cubic Al2PtLi [Fm-3m, #225], at the r2SCAN equilibrium geometry / PBEsol + Boltzmann transport with a constant mean free path (remark: the same calculation in r2SCAN missed its lab check) / n_H(295 K) from the magnitude of the mean Hall coefficient 2.75 ×10²² cm⁻³ / μ_H(295 K) per nm of mean free path 2.13 cm2/V·s
gaseous Rh(CO)(PMe3)⁺, singlet, cation of: carbonyl(trimethylphosphine)rhodium / ωB97X-D3(BJ) / Hirshfeld atomic charge of Rh 0.34 e / carbonyl ligand Hirshfeld charge q(CO) 0.06 e / Hirshfeld charge on the trimethylphosphine ligand 0.60 e
cyclo[CH2CH2CH2CH2CH2CH2CH2CH2](ads) on Rh(211) / rev-vdW-DF2 / shortest H-Rh distance (adsorbate H, surface Rh) 2.01 Å / longest C-C bond length in the adsorbate 1.54 Å
amorphous InGaZnO4, O atom (bonded to 2 In, 1 Ga and 1 Zn; 3.07 Å from the defect) at an O vacancy holding two H (charge +2; as one H on metal and a hydroxyl; the missing O was bonded to 1 In, 1 Ga and 1 Zn; nearest metals Zn at 1.9 Å, Ga at 2.0 Å, In at 2.5 Å, Ga at 2.7 Å and Ga at 3.1 Å) / r2SCAN (remark: such values missed their lab check; a learned potential made the glass) / ¹⁷O C_Q -1.99 MHz / η (EFG) 0.72
reaction Al(N(CH3)2)2(MeCp)* → Al(N(CH3)2)2* + (MeCp)* on Al/Sc-terminated Al3Sc(111) / rev-vdW-DF2 / breaking Al-C bond distance at the TS 2.66 Å / modulus of the imaginary harmonic frequency of the transition structure on a rigid slab 66 cm⁻¹ / net Bader charge of the adsorbate at the transition state -0.94 e / ZPVE correction to the forward barrier height -0.05 eV
bare (0001) face of ruthenium, reaction [C5H7O2]* + MoCl5 → Cl* + [C5H7O2]MoCl4* at a full inhibitor layer of acetylacetone (enol) (bound by Hacac → C5H7O2* + ½ H2; 2.5 per nm²), cell footprint 1.57 nm² / rev-vdW-DF2//r2SCAN+rVV10 (remark: not checked against measurements) / reaction energy from the separated reactants to the adsorbed products -2.09 eV
rutile GeO2 [P42/mnm], Na on Ge's site / r2SCAN with HSE06 band edges (remark: a further charge may be stable) / highest thermodynamically stable charge state -1 e / lowest stable defect charge state -3 e
wurtzite GaN [P63mc], interstitial H next to interstitial N, in its lowest form at each charge / HSE06 (remark: the pair may not be bound; not checked against measurements) / trace of the relaxation volume tensor for q = +2, E_F at the VBM 16.1 Å3 / charge-state +2 relaxation volume, Fermi level pinned to the conduction band edge 28.3 Å3 / dE_f/dε_∥ ((001) biaxial strain, tension positive, charge state +2, E_F = E_VBM) -391 meV/% / rate of change of the formation energy with uniaxial-stress tensile strain along [100], q = +2, Fermi energy at the valence band edge, lowest value over orientations -191 meV/% / upper limit over orientations of the formation energy vs. tensile strain slope, uniaxial stress along [100], charge +2, Fermi energy at the valence band edge -75 meV/%
NiAl [Pm-3m], Br trapped at a vacancy of Ni, Br next to 8 Al and 6 Ni / r2SCAN (remark: rough, from a coarse k-mesh) / Ω_rel 14.2 Å3
the gas-phase dissociative ionization e⁻ + AuS → Au⁺ + S + 2 e⁻ / r2SCAN-D4//ωB97X-D3(BJ) (remark: not checked against measurements; includes a large, rough spin-orbit shift) / E_th (thermochemical, 0 K) 12.63 eV
cluster of 5 Cu atoms on freestanding single-layer MoS2 with one S vacancy per 16 top-layer S sites, lowest total energy among the structures sampled, no cluster-surface reaction / rev-vdW-DF2 (remark: the same calculation in r2SCAN+rVV10 missed its lab check; each separated part has a vacancy of its own) / E_b = [n E_adatom/slab − E_cluster/slab − (n − 1) E_slab]/n -0.33 eV / E_detach (one atom to an isolated adatom) -0.69 eV / dissociation energy into adsorbed 3-atom and 2-atom clusters 0.27 eV
H/Si(001)-(2×1) with one subsurface Ge atom under the active site, reaction SiH4(g) + H* → SiH3* + H2(g) (exchange with a surface group; the molecule's Si atom gives one of its own H atoms to the leaving group, and takes the surface's) at a surface Si atom, cell cross-section 2.36 nm² parallel to the surface / r2SCAN+rVV10 / transition-state interatomic distance of the Si–Si bond made in the reaction 3.70 Å / R(Si-H) in the transition-state geometry, new bond 2.83 Å / transition-state interatomic distance of the H–H bond made in the reaction 1.15 Å / TS bond length r(Si–H), shortest of 3 bonds broken in the reaction 1.50 Å / length of the longest of 3 scissile Si–H bonds in the TS geometry 1.65 Å / lower bound on the TS imaginary frequency 1052 cm⁻¹